compound; space group; system; theory; result
CsCl-type LaHg; Pm-3m; (110) surface, 16.6 Å film; PET-OMAD-S (machine-learned potential); E_surf 0.64 J/m²
rutile GeO2; P42/mnm; (100) surface, 8.9 Å film; r2SCAN; electron affinity 5.95 eV